## a-InGaZnO4 at a low density of 5.53 g/cm³, In atom (neighbours O at 2.06, 2.10 and 2.16 Å; nearest metal In at 3.28 Å; 2.38 Å from the defect) with the most spin in its sphere at an O vacancy (charge +1; the missing O was bonded to 3 In and 1 Ga; nearest metals Ga at 2.2 Å, In at 2.3 Å, In at 2.4 Å, In at 2.8 Å and In at 3.0 Å)
LAK on r²SCAN geometries results
remark: not checked against measurements; a learned potential made the glass; the isotropic part lacks core polarization; this form is never the stable one in HSE06
¹¹⁵In isotropic hyperfine coupling constant: 5432 MHz
principal hyperfine parameter A_ii of ¹¹⁵In (smallest in magnitude): 5324 MHz
¹¹⁵In HFCC (intermediate-magnitude principal component): 5329 MHz
largest-magnitude eigenvalue of the In-115 hyperfine matrix: 5643 MHz